[harmonic transition-state theory on RPBE//rev-vdW-DF2] the reaction Al(C2H5)3* → Al(C2H5)2* + C2H5* on Al/Ir-terminated IrAl(110) precovered with 3.9 C2H5 per nm², 1.02 nm² cell (remark: may be too fast, as any rise to the separated fragments isn't counted): log10(reaction probability per collision from the gas) at 300 °C, site blocking by the layer ignored = -22.9
[harmonic transition-state theory on optB88-vdW//rev-vdW-DF2] reaction HI* → H* + I* on Ru(0001) precovered with 1.3 dmbd per nm², 1.59 nm² cell, dmbd: 2,3-dimethylbutadiene (remark: the same calculation in rev-vdW-DF2 missed its lab check on clean surfaces' barriers; any barrier to entering the layer is left out): log10(reaction probability per collision from the gas) at 300 °C, site blocking by the layer ignored = 0.0
[harmonic transition-state theory on rev-vdW-DF2] reaction Si2Cl6* → 2 SiCl3* on Co/Si-terminated CoSi(100) precovered with 20.5 Co per nm², 1.17 nm² cell (remark: this method missed its lab check on clean surfaces' barriers; the path may rise further; only an estimate, as no saddle converged; may be too fast, as any rise to the separated fragments isn't counted; further bonds break past the saddle): log10 of the reaction probability per gas-surface collision at 300 °C = 0.0
[harmonic transition-state theory on r²SCAN+rVV10//rev-vdW-DF2] decomposition of adsorbed Al(CH3)3 to adsorbed Al(CH3)2 and adsorbed CH3 on Mo(110) with 6.2 preadsorbed O atoms per nm², 1.12 nm² cell (remark: the same calculation in rev-vdW-DF2 missed its lab check on clean surfaces' barriers; may be too fast, as any rise to the separated fragments isn't counted): log10(reaction probability per collision from the gas) at 300 °C, site blocking by the layer ignored = 0.0
[harmonic transition-state theory on rev-vdW-DF2] dissociation of adsorbed Co(CO)3(NO) into adsorbed Co(CO)3 and NO on Si-terminated CoSi2(111) with 5.4 preadsorbed Co atoms per nm², 1.12 nm² cell (remark: this method missed its lab check on clean surfaces' barriers; may be too fast, as any rise to the separated fragments isn't counted): log10 of the reaction probability per gas-surface collision at 300 °C = 0.0
[harmonic transition-state theory on optB88-vdW//rev-vdW-DF2] H abstraction from H2O2* forming OOH* and H* on Ir(111) functionalized with 3.1 acac per nm², 1.61 nm² cell, acac: acetylacetonate (remark: the same calculation in rev-vdW-DF2 missed its lab check on clean surfaces' barriers; the layer has a lower arrangement that the search missed; the search may have missed a lower arrangement of the layer; any barrier to entering the layer is left out): log10(reaction probability per collision from the gas) at 300 °C, site blocking by the layer ignored = -3.5
[harmonic transition-state theory on RPBE//rev-vdW-DF2] the reaction Sc(acac)3* → Sc(CH3C(O)CHC(CH2)O)(acac)2* + H* on Al/Sc-terminated Al3Sc(111) precovered with 15.3 Al per nm², 2.03 nm² cell, acac: acetylacetonate (remark: the surface itself rearranges; the layer rearranges into a higher form than its reference, and a lower one may exist; may be too fast, as any rise to the separated fragments isn't counted): log10 of the reaction probability per gas-surface collision at 300 °C = -23.8
[harmonic transition-state theory on RPBE//rev-vdW-DF2] reaction IrCl(CO)3* → IrCl(CO)2* + CO* on Si-terminated IrSi(011) (axes b < a < c) precovered with 7.6 I per nm², 1.57 nm² cell (remark: no saddle was found on the path; may be too fast, as any rise to the separated fragments isn't counted): log10(reaction probability per collision from the gas) at 300 °C, site blocking by the layer ignored = -11.2
[harmonic transition-state theory on RPBE//rev-vdW-DF2] the reaction CO* → C* + O* on Ni/Si-terminated NiSi(111) precovered with 8.6 CO per nm², 1.16 nm² cell (remark: the barrier may be far too high, as the path may not begin at the reactant's lowest pose; the surface itself rearranges; the layer rearranges into a higher form than its reference, and a lower one may exist): log10(reaction probability per collision from the gas) at 300 °C, site blocking by the layer ignored = -17.9
[harmonic transition-state theory on RPBE//rev-vdW-DF2] the reaction Mo(C6H6)2* → Mo(cyclo[CCHCHCHCHCH])(C6H6)* + H* on Si-terminated tetragonal MoSi2(112) precovered with 6.1 Cl per nm², 1.65 nm² cell (remark: the surface itself rearranges; the layer rearranges into a higher form than its reference, and a lower one may exist; the search may have missed a lower arrangement of the layer; may include a further rebuilding of the surface; any barrier to entering the layer is left out; only an estimate, as no saddle converged; may be too fast, as any rise to the separated fragments isn't counted): log10(reaction probability per collision from the gas) at 300 °C, site blocking by the layer ignored = -27.9
[harmonic transition-state theory on optB88-vdW//rev-vdW-DF2] reaction SiH3CH3* → CH3* + SiH3* on Ni-terminated δ-Ni2Si(100) (axes b < a < c) precovered with 2.9 PF3 per nm², 1.05 nm² cell (remark: the same calculation in rev-vdW-DF2 missed its lab check on clean surfaces' barriers; the barrier may be too high, as the path starts above the reactants' lowest state; the layer rearranges into a higher form than its reference, and a lower one may exist): log10(reaction probability per collision from the gas) at 300 °C, site blocking by the layer ignored = -1.8
[harmonic transition-state theory on RPBE//rev-vdW-DF2] reaction Ti(C6H6)2* → Ti(cyclo[CCHCHCHCHCH])(C6H6)* + H* on Si-terminated C54-TiSi2(111) precovered with 3.9 N(CH3)2 per nm², 1.82 nm² cell (remark: the surface itself rearranges; the layer rearranges into a higher form than its reference, and a lower one may exist; the search may have missed a lower arrangement of the layer; may be too fast, as any rise to the separated fragments isn't counted): log10(reaction probability per collision from the gas) at 300 °C, site blocking by the layer ignored = -39.6
[harmonic transition-state theory on r²SCAN+rVV10//rev-vdW-DF2] the reaction Rh(CH2CHCHCH2)(Cp)* → Rh(CH2CHCHCH2)* + (Cp)* on Rh(111) precovered with 7.6 CO per nm², 1.57 nm² cell (remark: the same calculation in rev-vdW-DF2 missed its lab check on clean surfaces' barriers; the slab's lower magnetic state isn't used; may be too fast, as any rise to the separated fragments isn't counted): log10(reaction probability per collision from the gas) at 300 °C, site blocking by the layer ignored = 0.0
[harmonic transition-state theory on rev-vdW-DF2] dissociation of adsorbed SiH2I2 into adsorbed SiH2I and adsorbed I on the Si-terminated (10-12) surface of TaSi2 precovered with 6.5 I per nm², 1.53 nm² cell (remark: this method missed its lab check on clean surfaces' barriers; the barrier may be far too high, as the path may not begin at the reactant's lowest pose; the layer rearranges into a higher form than its reference, and a lower one may exist; the search may have missed a lower arrangement of the layer; any barrier to entering the layer is left out): log10(reaction probability per collision from the gas) at 300 °C, site blocking by the layer ignored = -20.6
[harmonic transition-state theory on optB88-vdW//rev-vdW-DF2] PtF6* ⟶ PtF5* + F* on a 5.7 nm⁻² Cl-precovered, Si-terminated PtSi(011) surface (b < a < c), 1.58 nm² cell (remark: the same calculation in rev-vdW-DF2 missed its lab check on clean surfaces' barriers; the surface itself rearranges; the layer rearranges into a higher form than its reference, and a lower one may exist; any barrier to entering the layer is left out; no saddle, as the path falls straight to the products; may be too fast, as any rise to the separated fragments isn't counted; further bonds break past the saddle): log10(reaction probability per collision from the gas) at 300 °C, site blocking by the layer ignored = 0.0